r²SCAN with semicore states gives an In atom (bonded to 5 O at 2.10 to 2.20 Å) in amorphous InGaZnO4 (defect-free, quenched sample 2) (remark: such values missed their lab check, which had only other elements; a learned potential made the glass) a ¹¹⁵In quadrupolar coupling constant C_Q of 216 MHz.
HSE06 on r²SCAN geometries predicts that an In atom (bonded to 5 O at 2.06 to 2.21 Å) (the higher in coupling of 2 such) in amorphous oxide of In and Zn in the atomic ratio 1:1 (pristine structure from quench run 2) (remark: such values missed their lab check, which had only other elements; a learned potential made the glass) has a ¹¹⁵In quadrupolar coupling constant C_Q of 267 MHz.